Simulation summary

At the r2SCAN+U level, KCoTc2O8 in P-3 shows a nearest-neighbour Tc–O distance of 1.72 Å, a nearest-neighbour Co–O distance of 2.04 Å and a nearest-neighbour K–O distance of 2.97 Å.
According to r2SCAN meta-GGA, GaZn3Mg4Ba2 in P-4m2 has an electric field gradient Vzz at Ba of -1.14 ×10²¹ V/m², a ηQ(Ba) of 0.55, a Ba quadrupolar coupling constant CQ (absolute value) of 6.49 MHz, a max. NQR freq. (Ba) of 3.40 MHz, an electric field gradient Vzz at Ga of -6.11 ×10²¹ V/m² and a ηQ(Ga) of 0.00.
At the r2SCAN meta-GGA level, GaZnPr in P6_3/mmc shows an interband contribution to ε2 at 3 eV of 13 and an interband contribution to ε2 at 5 eV of 11.
According to r2SCAN+U, IrCuLa2O6 in P2_1/m has a magnetization of 0.093 T and a P(EF) of -86 %.
At the r2SCAN meta-GGA level, Pt5Ir in Cmmm shows a C11 of 378 GPa, a C12 of 242 GPa, a C13 of 242 GPa, a C22 of 366 GPa, a C23 of 248 GPa and a C33 of 377 GPa.
According to r2SCAN+rVV10, SnYCsCl6 in P312 has a VB1–VB2 splitting of 1.54 eV.
According to r2SCAN meta-GGA, SnLa2S5 in Pbam has a band gap pressure coefficient of -4.5 meV/GPa, a computed ∂Eg/∂(ln V) of 0.34 eV, a computed derivative of the smallest direct gap with respect to ln V of -0.01 eV and a hydrostatic bulk modulus of 76.8 GPa.
At the r2SCAN shifted to the HSE06 gap level, Na2Ga2O2SeS in Pm shows a refractive index n for 589 nm light polarised nearly normal to the b–c plane of 1.89, an index of refraction at 589 nm for light polarized 7° from the c-axis of 1.97 and a RI at 589 nm (along b) of 2.16.
According to r2SCAN meta-GGA, ZnRhHfMg in F-43m has an interband contribution to ε2 at 3 eV of 13 and an interband contribution to ε2 at 5 eV of 13.
At the HSE06 hybrid DFT level, 2H-TaSe2 in P63/mmc shows a maximum hole effective mass over all directions of 2.9 mₑ, a mdh* of 4.0 mₑ and an effective density of states at the valence band edge at room temperature of 2e+20 cm^-3.
At the r2SCAN meta-GGA level, Mo6NbTa5 in Immm shows a V/N of 17 Å3/atom.
According to r2SCAN+rVV10, SnHg3Te2Cl6 in C2/m has a conduction-band effective mass of 0.36 mₑ.
At the r2SCAN meta-GGA level, CoMnHf in Imma (remark: metallic, and in good metals electrons carry most of the heat) shows a B/G of 1.73, a speed of sound (longitudinal) of 4.73 km s⁻¹, a transverse wave speed cT of 2.70 km s⁻¹, a mean acoustic wave velocity of 3.00 km s⁻¹, a Debye temperature θD of 365 K and a lower limit of lattice thermal conductivity of 0.94 W m-1 K-1.
According to r2SCAN meta-GGA, Rh2GeSb in P2_1/m has a reflectivity (450 nm) of 49 %, a reflectivity (550 nm) of 53 %, a reflectivity (633 nm) of 53 % and a reflectivity (650 nm) of 52 %.
According to r2SCAN meta-GGA, Ba3Sc2P4O16 in P2_1/c has a B0 of 57 GPa.
At the r2SCAN meta-GGA level, V12Ga3As in Pmmm shows a V/N of 13 Å3/atom.
At the r2SCAN+rVV10 level, PuScCl5 in C2/c shows a site-projected magnetic moment of Sc of 0.20 Bohr magnetons and a site-projected magnetic moment of Pu of 5.26 Bohr magnetons.
According to r2SCAN+rVV10, ordered Y2Te0.5Se2.5 in C2/m has a nearest-neighbour Y–Se distance of 2.74 Å and a nearest-neighbour Y–Te distance of 3.09 Å.
At the r2SCAN+rVV10 level, Tl3PS4 (thallium tetrathiophosphate) in Pnma shows an electron effective mass for density of states calculations of 2.4 mₑ, an effective density of states in the conduction band at room temperature of 9.6e+19 cm^-3, an energy offset of the second conduction band from the first of 0.00 eV, an effective mass (holes) of 1.1 mₑ, a mdh* of 2.3 mₑ and an effective density of states at the valence band edge at room temperature of 8.6e+19 cm^-3.
According to r2SCAN meta-GGA, PdNaF3 in P2_1/m has an E above hull of 19 meV per atom, a cohesive energy (E_coh) of 3.60 eV per atom and a density ρ of 4.41 g/cm^3.
At the r2SCAN meta-GGA level, PtPdMg in Pm shows an unscreened Drude ħω_p of 5.54 eV, an unscreened plasma energy (minimum over polarisation directions) of 4.52 eV, a quasi-static Q_LSPR (−ε1/ε2) at 633 nm of 0.67, a solar energy absorption of an opaque layer of 33 %, a luminous transmittance of a 10 nm thick film of 29 % and a width of the hyperbolic frequency range of 0.00 eV.
According to r2SCAN+rVV10, Lu2PbBr2 in R-3m has a valence-band hole effective mass within the ab plane of 0.47 mₑ and a c-axis hole effective mass of 12 mₑ.
At the r2SCAN meta-GGA level, LuV6Sn6 in P6/mmm shows an interband contribution to ε2 at 0.5 eV of 77, an interband contribution to ε2 at 0.75 eV of 43, an interband contribution to ε2 at 1 eV of 39, an interband contribution to ε2 at 1.25 eV of 28, an interband contribution to ε2 at 1.5 eV of 22 and an interband contribution to ε2 at 2 eV of 16.
At the r2SCAN+rVV10 level, C7H5O2I in P21 shows an electron effective mass for density of states calculations of 7.2 mₑ, an effective density of states in the conduction band at room temperature of 4.9e+20 cm^-3, an energy offset of the second conduction band from the first of 0.00 eV, an effective mass (holes) of 2.8 mₑ, a mdh* of 5.3 mₑ and an effective density of states at the valence band edge at room temperature of 3.1e+20 cm^-3.